1. hexagonal hafnium [P63/mmc, no. 194], 1/3[1-100](0001) slip, normal strain of +3% across the plane (positive = tensile), σ⊥ held at the resulting value and its work included: LDA on r2SCAN geometries (remark: not checked against measurements) unstable stacking-fault energy, relaxed only along the normal 378 mJ/m², GSFE at full slip (normal relaxation only) 303 mJ/m²